Ti5Ge2Si2 (Cmce)
functional: r²SCAN
remark: the magnetic order is undecided
highest magnetic moment on any atom: 0.14 μ_B
saturation magnetisation μ_0M_s: 0.07 T
Fermi-level spin polarization magnitude: 9 %
E(lowest non-FM order) − E(FM): 2 meV per magnetic atom

zinc-blende AlP
functional: HSE06
valence-band N_v*K* at the HSE06 level: 3.5
smallest eigenvalue of the HSE06 hole effective mass tensor: 0.68 m_0
largest principal hole effective mass (HSE06): 0.68 m_0
minimum same-k energy spacing between the topmost valence band and the next near the valence band maximum in HSE06: 0.00 eV
assured N_v*K* for holes (HSE06): 3.5
assured hole density-of-states effective mass (HSE06): 1.58 m_0